DFT results

- Ge2O8SiSn (C2/m, no. 12): PBEsol volume 9.6 Å³ per atom
- AgLu2O2 (I4/mmm, no. 139): PBEsol density of states within about 0.4 eV of the Fermi level 0.180 states/eV per atom, highest zone-centre vibration of the computed cell 615.6 cm⁻¹
- AlAs3BIn (Cm, no. 8): PBEsol volume 20.8 Å³ per atom
- CoMn (Pm-3m, no. 221): vdW-DF (remark: without LO-TO splitting) top optical phonon 241 cm⁻¹